Simulation summary

Task: estimate the transition-state theory on ωB97M-V//r²SCAN+rVV10 result for the reaction Hf(NMe2)4 → Hf(NMe2)3* + NMe2* (Hf(NMe2)4 = tetrakis(dimethylamido)hafnium) at a full inhibitor layer of aniline (bound by aniline → C6H6N* + H*; 1.7 per nm²), less one molecule per cell, on clean amorphous HfO₂ (cell footprint 1.19 nm², gas pressure set to 10 Pa) (remark: not checked against measurements; from a constrained structure, not a true saddle; one patch of a glass that a learned potential made; other bonds change too; the constraint may raise the top; the reference layer relaxed to a lower form; with estimated vibrations).
Answer: log10 of the reverse rate constant in s⁻¹ (250 °C) -6.1

Task: estimate the r²SCAN+rVV10 result for Mo(C6H6)2 adsorbed on O-terminated TiN(111) with 1 ML O on the sites of the next N layer and H on 1/3 of the O atoms (surface cell area 0.93 nm²).
Answer: shortest distance from the molecule's Mo to the surface's H 2.94 Å and net Bader charge of the adsorbed molecule 0.17 e

Q: What does transition-state theory on optB88-vdW//r²SCAN+rVV10 give for the reaction WF6 → WF5* + F* at a full inhibitor layer of bis(dimethylamino)dimethylsilane (bound by SiMe2(NMe2)2 → SiC4H12N* + C2H6N*; 1.3 per nm²) on bare W(110) surface (cell footprint 1.48 nm², gas pressure set to 10 Pa) (remark: not checked against measurements; from a constrained structure, not a true saddle; other bonds change too; the inhibitors move aside, over an unknown barrier; the top may be a constrained point on the way into the layer; with estimated vibrations)?
A: The log10 of the net rate per site in s⁻¹, ignoring competing reactions (250 °C) is -3.2, the log10 of the net rate per site in s⁻¹, ignoring competing reactions (400 °C) is -2.4 and the log10 of the net rate per site in s⁻¹, ignoring competing reactions (550 °C) is -1.8.

Task: estimate the rev-vdW-DF2//r²SCAN+rVV10 result for tricarbonyl(trimethylenemethane)ruthenium adsorbed on a full inhibitor layer of phenol (bound by phenol + OH* → C6H5O* + H2O; 4.1 per nm²) on amorphous SiO2 with 4.1 OH per nm² (1.45 nm² cell) (remark: not checked against measurements; one patch of a glass that a learned potential made; the slab has a lower form).
Answer: molecular adsorption energy (negative if bound) -0.44 eV

Task: estimate the r²SCAN+rVV10 result for the reaction NiCp2 → C10H9Ni* + H* (by C-H scission; NiCp2 = bis(cyclopentadienyl)nickel) at a full inhibitor layer of (dimethylamino)trimethylsilane (bound by SiMe3(NMe2) → SiC5H14N* + ½ H2; 1.9 per nm²), less one molecule per cell, on bare Ru(0001) (1.57 nm² cell) (remark: not checked against measurements).
Answer: reaction energy (from the separated reactants to the adsorbed products) -3.95 eV

Q: What does transition-state theory on r²SCAN+rVV10 give for the reaction Ru(EtCp)2 → Ru(EtCp)* + EtCp* (Ru(EtCp)2 = bis(ethylcyclopentadienyl)ruthenium) at a full inhibitor layer of butyltrihydroxysilane (bound by Si(nBu)(OH)3 → SiC4H11O3* + ½ H2; 5.4 per nm²), less one molecule per cell, on bare Cu(111) surface (cell footprint 1.48 nm², gas pressure set to 10 Pa) (remark: not checked against measurements; a surface atom is drawn up, over an unknown barrier; from a constrained structure, not a true saddle; the inhibitors move aside, over an unknown barrier; the reference layer relaxed to a lower form; with estimated vibrations)?
A: The log10 of the prefactor of the reaction from the adsorbed state in s⁻¹ (250 °C) is 13.9 and the log10 of the rate constant of the reaction from the adsorbed state in s⁻¹ (250 °C) is -25.1.